When substitutional Ag on the Ta site (AgTa) in B-Ta₂O₅ (using elemental reference phases for the atomic chemical potentials) is calculated with r²SCAN with HSE06 band edges (remark: not checked against measurements), the defect formation energy E^f for a mid-gap Fermi level is 11.74 eV and the defect charge state q (E_F at midgap) is -3 e. When an interstitial F atom (Fᵢ) in AlSb (F4̄3m) (using elemental reference phases for the atomic chemical potentials) is calculated with rev-vdW-DF2 with HSE06 band edges (remark: a lower state may be missing; not checked against measurements), the defect formation energy E^f for a mid-gap Fermi level is -3.40 eV and the defect charge state q (E_F at midgap) is -1 e. When an interstitial As atom (Asᵢ) in argutite (GeO₂) (using elemental reference phases for the atomic chemical potentials) is calculated with r²SCAN with HSE06 band edges (remark: a lower state may be missing; an unsure finite-size correction; not checked against measurements), the defect formation energy E^f for a mid-gap Fermi level is 4.81 eV and the defect charge state q (E_F at midgap) is 3 e. When substitutional Er on the Ti site (ErTi) in rutile TiO₂ (using elemental reference phases for the atomic chemical potentials) is calculated with rev-vdW-DF2 with HSE06 band edges (remark: the guest's 4f shell is frozen; not checked against measurements), the defect formation energy E^f for a mid-gap Fermi level is 0.84 eV and the defect charge state q (E_F at midgap) is -1 e. We ran rev-vdW-DF2 with HSE06 band edges on an interstitial Ni atom (Niᵢ) in zinc-blende GaSb (using elemental reference phases for the atomic chemical potentials) (remark: an unsure finite-size correction; a lower state may be missing; not checked against measurements) and found that its defect formation energy E^f for a mid-gap Fermi level is 1.32 eV and its defect charge state q (E_F at midgap) is 0.00 e. When an interstitial Mg atom (Mgᵢ) in cristobalite-like GeSe₂ (I4̄2d) (using elemental reference phases for the atomic chemical potentials) is calculated with r²SCAN+rVV10 with HSE06 band edges (remark: a lower state may be missing; not checked against measurements), the defect formation energy E^f for a mid-gap Fermi level is -1.10 eV and the defect charge state q (E_F at midgap) is 2 e. When an interstitial Cl atom (Clᵢ) in zinc-blende SiC (using elemental reference phases for the atomic chemical potentials) is calculated with HSE06 (remark: a lower state may be missing; not checked against measurements), the defect formation energy E^f for a mid-gap Fermi level is 8.19 eV, the defect charge state q (E_F at midgap) is 1 e, the formation energy (charge +1, Fermi level at VBM) is 7.08 eV and the formation energy (charge 0, Fermi level at VBM) is 9.22 eV. When substitutional S on the F site (SF) in rhombohedral YOF (using elemental reference phases for the atomic chemical potentials) is calculated with rev-vdW-DF2 with HSE06 band edges (remark: not checked against measurements), the defect formation energy E^f for a mid-gap Fermi level is 6.16 eV and the defect charge state q (E_F at midgap) is -1 e. We ran HSE06 on substitutional Zn on the Zr site (ZnZr) in Pb₂ZrTiO₆ (R3m) (using elemental reference phases for the atomic chemical potentials) (remark: a hybrid suits this metal reservoir poorly; not checked against measurements) and found that its defect formation energy E^f for a mid-gap Fermi level is 6.31 eV, its defect charge state q (E_F at midgap) is -2 e and its formation energy (charge -2, Fermi level at VBM) is 10.24 eV. We ran rev-vdW-DF2 with HSE06 band edges on interstitial Li in HfO2 (Pca21) (with the pure elements as reservoirs) (remark: a lower state may be missing; not checked against measurements) and found that its defect formation energy E^f for a mid-gap Fermi level is -0.16 eV and its defect charge state q (E_F at midgap) is 1 e. When P on N's site in beta-Si3N4 (P63/m) (on the 6h site with 3 Si neighbours at a mean 1.74 Å, with the pure elements as reservoirs) is calculated with HSE06 (remark: not checked against measurements), the defect formation energy E^f for a mid-gap Fermi level is 4.80 eV, the defect charge state q (E_F at midgap) is 0.00 e, the formation energy (charge +1, Fermi level at VBM) is 3.96 eV, the formation energy (charge 0, Fermi level at VBM) is 4.80 eV and the formation energy (charge -2, Fermi level at VBM) is 14.80 eV. We ran HSE06 on W on Sr's site in cubic SrTiO3 (Pm-3m) (with the pure elements as reservoirs) (remark: a hybrid suits this metal reservoir poorly; not checked against measurements) and found that its defect formation energy E^f for a mid-gap Fermi level is 1.51 eV, its defect charge state q (E_F at midgap) is 4 e, its formation energy (charge +4, Fermi level at VBM) is -5.15 eV and its formation energy (charge +2, Fermi level at VBM) is 0.51 eV. We ran HSE06 on interstitial As in diamond cubic Si (Fd-3m) (with the pure elements as reservoirs) (remark: a lower state may be missing; not checked against measurements) and found that its defect formation energy E^f for a mid-gap Fermi level is 4.00 eV, its defect charge state q (E_F at midgap) is 0.00 e, its formation energy (charge +1, Fermi level at VBM) is 3.45 eV, its formation energy (charge 0, Fermi level at VBM) is 4.00 eV and its formation energy (charge -1, Fermi level at VBM) is 4.91 eV. When substitutional Br on the O site (BrO) in HfZrO₄ (P1̄) (ordered alloy, Wyckoff position 2i with 1 Hf, 2 Zr and 1 O neighbors at an average distance of 2.20 Å, chemical potentials of the pure elements) is calculated with HSE06 (remark: not checked against measurements), the defect formation energy E^f for a mid-gap Fermi level is 5.40 eV, the defect charge state q (E_F at midgap) is 1 e, the formation energy (charge +1, Fermi level at VBM) is 2.67 eV and the formation energy (charge 0, Fermi level at VBM) is 7.57 eV. When substitutional Au on the Si site (AuSi) in zinc-blende GeSi (F4̄3m) (using elemental reference phases for the atomic chemical potentials) is calculated with HSE06 (remark: not checked against measurements), the defect formation energy E^f for a mid-gap Fermi level is 1.86 eV, the defect charge state q (E_F at midgap) is 0.00 e, the formation energy (charge +1, Fermi level at VBM) is 1.60 eV, the formation energy (charge 0, Fermi level at VBM) is 1.86 eV and the formation energy (charge -1, Fermi level at VBM) is 2.46 eV. When interstitial Ta in Dy2O3 (Ia-3) (with the pure elements as reservoirs) is calculated with HSE06 (remark: a lower state may be missing; an unsure finite-size correction; a hybrid suits this metal reservoir poorly; the guest's 4f shell is frozen; not checked against measurements), the defect formation energy E^f for a mid-gap Fermi level is 2.64 eV, the defect charge state q (E_F at midgap) is 5 e and the formation energy (charge +5, Fermi level at VBM) is -11.04 eV. When an interstitial Cu atom (Cuᵢ) in alpha-SnO (using elemental reference phases for the atomic chemical potentials) is calculated with rev-vdW-DF2 with HSE06 band edges (remark: an unsure finite-size correction; a lower state may be missing; not checked against measurements), the defect formation energy E^f for a mid-gap Fermi level is 2.05 eV and the defect charge state q (E_F at midgap) is 1 e. We ran rev-vdW-DF2 with HSE06 band edges on substitutional Sb on the Y site (SbY) in YAG (Y₃Al₅O₁₂) (Ia3̄d) (using elemental reference phases for the atomic chemical potentials) (remark: not checked against measurements) and found that its defect formation energy E^f for a mid-gap Fermi level is 7.12 eV and its defect charge state q (E_F at midgap) is 0.00 e. We ran r²SCAN with HSE06 band edges on substitutional Zn on the Al site (ZnAl) in InAl₇N₈ (Cm) (ordered alloy, Wyckoff 4b, NN: 4 N, d_avg = 1.90 Å, Δμ_i = 0 vs. pure elements) (remark: not checked against measurements) and found that its defect formation energy E^f for a mid-gap Fermi level is 3.50 eV and its defect charge state q (E_F at midgap) is -1 e. When substitutional Mo on the Ga site (MoGa) in CuAu-ordered GaAlAs₂ (P4̄m2) (chemically ordered alloy, elemental reservoirs (Δμ_i = 0 for all species)) is calculated with r²SCAN with HSE06 band edges (remark: not checked against measurements), the defect formation energy E^f for a mid-gap Fermi level is 2.71 eV and the defect charge state q (E_F at midgap) is 1 e. We ran HSE06 on substitutional Si on the Te site (SiTe) in monoclinic As₂Te₃ (Wyckoff position 4i, 3-fold coordinated by As at 2.82 Å on average, Δμ_i = 0 for all elements (elemental references)) (remark: a lower state may be missing; not checked against measurements) and found that its defect formation energy E^f for a mid-gap Fermi level is 1.24 eV, its defect charge state q (E_F at midgap) is -2 e, its formation energy (charge 0, Fermi level at VBM) is 1.40 eV and its formation energy (charge -2, Fermi level at VBM) is 2.00 eV. We ran r²SCAN+rVV10 with HSE06 band edges on substitutional O on the N site (ON) in h-BN (P6₃/mmc) (using elemental reference phases for the atomic chemical potentials) (remark: not checked against measurements) and found that its defect formation energy E^f for a mid-gap Fermi level is -0.34 eV and its defect charge state q (E_F at midgap) is 1 e. We ran HSE06 on substitutional Ge (GeTe) in trigonal Te (using elemental reference phases for the atomic chemical potentials) (remark: an unsure finite-size correction; not checked against measurements) and found that its defect formation energy E^f for a mid-gap Fermi level is 0.47 eV, its defect charge state q (E_F at midgap) is -2 e, its formation energy (charge -1, Fermi level at VBM) is 1.17 eV and its formation energy (charge -2, Fermi level at VBM) is 1.20 eV. When an interstitial Na atom (Naᵢ) in diamond-cubic Ge (using elemental reference phases for the atomic chemical potentials) is calculated with r²SCAN with HSE06 band edges (remark: an unsure finite-size correction; a lower state may be missing; not checked against measurements), the defect formation energy E^f for a mid-gap Fermi level is 1.04 eV and the defect charge state q (E_F at midgap) is 1 e.